Computed values

Crystal & Symmetry & Case & Method & Remark & Result & experiment \\
\hline
Ag₃PSe₄ & Pmn2₁ & - & r2SCAN & without LO-TO splitting & highest optical phonon frequency at Γ 419 1/cm & - \\
Ta₂YN₄ & Cmcm & - & r2SCAN & - & calculated band gap E_g 0.00 eV & - \\
Mo₄VSi₃ & I4/mcm & - & r2SCAN, with independent particles & - & imaginary refractive index k of the film at 365 nm 3.13; optical constant n of the film at a wavelength of 365 nm 2.98 & - \\
NaNdFeWO6 & P21 & - & r2SCAN & - & formation energy per atom -2.55 eV atom⁻¹ & - \\
V₂NbP & P4₂/n & - & time-dependent r2SCAN & - & main peak position of the TDDFT energy-loss function 22.3 eV & - \\
Zr3FeCo8 & R3m & - & phonons alone in PBEsol, with the spins held in order, at 300 K & - & electron mean free path due to electron-phonon scattering at 300 K 3.4 nm; resistivity due to electron-phonon scattering at 300 K 69.25 μΩ·cm & - \\
SnHgAs₂ & I4̄2d & - & HSE06+D3 & - & formation energy per atom -0.03 eV atom⁻¹ & - \\
CdBeSi₂As₄ & I4̄ & - & r2SCANh & - & formation energy per atom -0.22 eV atom⁻¹ & - \\
CuGaTeS & I212121 & temperature: 300 & Boltzmann equation in r2SCAN+rVV10 & - & lattice thermal conductivity (κ_xx + κ_yy + κ_zz)/3 at 300 K (r2SCAN, BTE) 5.92 W/m·K; worst-direction phonon thermal conductivity k_ph at 300 K (Boltzmann transport, r2SCAN) 5.46 W/m·K; ratio of κ_L in the most conductive direction to that in the least conductive at 300 K (Boltzmann transport, r²SCAN) 1.20; r2SCAN Boltzmann-equation mean phonon linewidth relative to frequency at 300 K 2.40 %; fraction of the phonon thermal conductivity carried by interband tunneling at 300 K (r2SCAN BTE) 2.00 % & - \\
Ti₈C₂N₃ & C2/m & element: Ti & r2SCAN, harmonic & - & frequency of the lowest-lying optic mode at the Brillouin-zone centre (r²SCAN, imaginary taken as negative) 218 1/cm; highest optical phonon frequency at the Gamma point calculated with r2SCAN without LO/TO splitting 681 1/cm; r2SCAN frequency of the softest cell-doubling mode (imaginary shown as negative) 93 1/cm; phonon ω_min (r2SCAN, negative if imaginary, else 0) 0 1/cm; phonon cutoff frequency from r2SCAN 685 1/cm; average phonon frequency (r2SCAN) 389 1/cm & - \\
VTaC₂ & R3̄m & - & anisotropic Eliashberg theory in PBEsol & - & superconducting transition temperature from anisotropic Eliashberg theory 9.3 K & - \\
La2Pd4Cu3 & Cmce & (151) surface & r2SCAN & - & WF 3.53 eV & - \\
BiPdCs & P2₁/m & - & r2SCAN+rVV10 & - & magnetization M 0.00 μB/atom & - \\
ScInO3 & P63cm & - & Boltzmann equation in r2SCAN & - & relative coherence contribution to the lattice thermal conductivity at 300 K (r2SCAN) 24.97 %; ratio of κ_L in the most conductive direction to that in the least conductive at 300 K (Boltzmann transport, r²SCAN) 1.63; worst-direction phonon thermal conductivity k_ph at 300 K (Boltzmann transport, r2SCAN) 2.25 W/m·K; mean relative phonon linewidth at 300 K (r2SCAN) 5.1 %; lattice thermal conductivity (κ_xx + κ_yy + κ_zz)/3 at 300 K (r2SCAN, BTE) 2.72 W/m·K & - \\
Rh₄RuLa₂B₄(111) surface & Fmmm & - & r2SCAN & - & surface energy 1.94 J/m2 & - \\
CdRhSr(011) surface & P2₁/c & - & r2SCAN & - & WF 2.39 eV & - \\
brunogeierite (iron(II) orthogermanate) & - & - & HSE06 & without scattering by spins, k-mesh untested & κ_ph(300 K) along a from HSE06 Boltzmann transport calculations 11.89 W/m·K; b-axis lattice thermal conductivity at 300 K (HSE06, phonon BTE) 11.89 W/m·K; HSE06 lattice thermal conductivity κ_lat in the c direction at 300 K from the phonon Boltzmann equation 10.77 W/m·K; mean lattice contribution to the thermal conductivity at 300 K with all elements monoisotopic (Boltzmann equation, HSE06) 11.61 W/m·K; lattice thermal conductivity along the most conductive direction at 300 K from the Boltzmann transport equation with HSE06 11.89 W/m·K & - \\
InGeTe₃ & R3̄ & - & G0W0@r2SCAN (with r2SCAN's spin-orbit coupling added) & - & smallest direct bandgap in single-shot GW (G₀W₀) with spin–orbit effects 1.13 eV; calculated E_g,dir − E_g (G0W0+SOC) 0.06 eV & - \\
spinel zinc aluminum sulfide & - & - & rev-vdW-DF2 & - & formation energy per atom -1.12 eV atom⁻¹ & - \\
pre-perovskite PbTiO3 & I4/m & - & r2SCAN & - & formation energy per atom -2.54 eV atom⁻¹ & PbTiO3 (distorted CaTiO3 type, P4mm): formation enthalpy = -286.5 kcal/mol (298 K) \\
MnCuCl₃ & R3̄ & - & r2SCAN+U+rVV10 & - & highest magnetic moment on any atom 4.49 μB; μ_0M_s 0.00 T; energy of the lowest non-ferromagnetic order relative to the ferromagnetic state -1 meV per magnetic atom & - \\
orthorhombic germanium(II) selenide & - & - & r2SCAN+D4 & - & magnetization M 0.00 μB/atom & - \\
CdZn3S4 & Pmn21 & - & strained cells' stresses (r2SCAN) & - & P-wave modulus (AMSET input) 112 GPa & - \\
AlCuSm & P6̄2m & - & r2SCAN & - & second-highest principal plasma energy divided by the highest 0.72; flat-surface absorptance averaged over the solar spectrum 43 %; luminous transmittance in daylight (10 nm film) 22.5 %; Q_LSP (−ε′/ε″) at 555 nm 0.03; reflectance at 555 nm 54 %; polarised reflectance contrast ΔR at 555 nm 3 points & - \\
AcSi₃ & P6₃/mmc & - & r2SCAN & - & V/N 21.4 A^3/atom & - \\
Os₂ZrSc & Fm3̄m & - & PBEsol & - & resistivity ρ at 300 K 5.2 μΩ·cm & - \\
Sr₆BiAlB₆O₁₈ & R3̄ & - & r2SCAN & - & incompressibility 89 GPa & - \\
Mn3FeGe2 & Amm2 & - & r2SCAN & - & formation energy per atom -0.09 eV atom⁻¹ & - \\
diantimony tritelluride & Pnma & - & r2SCAN+rVV10 & - & mass per unit volume 6.18 g cm⁻³; E_hull (compound itself excluded from the hull) 29 meV/atom; cohesive energy (E_coh) 2.72 eV atom⁻¹ & Sb2Te3 (R-3m): density = 6.4918 g/cm³ (powder, X-ray density, XRD Rietveld refinement), cohesive energy = 2.53 eV per atom (heats of formation) \\
TlTeF5 & Pnma & - & r2SCAN+rVV10 & - & magnetization M 0.00 μB/atom & - \\
indium monoarsenide & P4₂/mnm & - & HSE06 with spin-orbit coupling where it matters, at 300 K & - & electron density-of-states effective mass (HSE06) 0.04 mₑ & - \\
SnHfO₄ & Cmmm & - & HSEsol & - & magnetization M 0.00 μB/atom & - \\